{"compound": "a-InGaZnO₄", "system": "O atom (bonded to 2 In and 1 Ga; 2.75 Å from the defect) at interstitial H (charge +1; as a hydroxyl; nearest metals In at 2.3 Å, Ga at 2.4 Å, In at 2.5 Å, Ga at 2.6 Å and Ga at 2.9 Å)", "method": "HSE06 on r²SCAN geometries", "remark": "such values missed their lab check; a learned potential made the glass", "electric quadrupole coupling constant C_Q of the O-17 nucleus [MHz]": 5.61}
{"compound": "α-cristobalite SiO2(101) with 4.9 single silanols per nm²", "system": "O atom (bonded to C and Ta; one of 5 alike) of intact adsorbed Ta(OEt)5, coverage 0.61 per nm²", "method": "PBEsol ΔSCF on r²SCAN+rVV10 geometries", "remark": "its lab check passed, but had no case like this", "EB(O 1s) (adsorbate-free surface E_vac = 0, calibrated to one experimental line) [eV]": 536.60, "O 1s chemical shift referenced to the substrate's own O 1s line [eV]": -1.35}